## C₅H₁₂S₄ (space group I-4)
r²SCAN+rVV10 results
ΔEf: -0.14 eV atom⁻¹

## Ag2InSeS2 (space group Cc)
vdW-DF-cx results
remark: doubtful: it includes the strain energy of another functional's geometry
ΔEf: -0.25 eV atom⁻¹

## Ca₃N₃Ti (space group Cmcm)
SCAN+rVV10 results
remark: doubtful: it includes the strain energy of another functional's geometry
ΔEf: -1.30 eV atom⁻¹

## CoGa₃Ti₄ (space group Pmm2)
PBEsol results
ΔEf: -0.45 eV atom⁻¹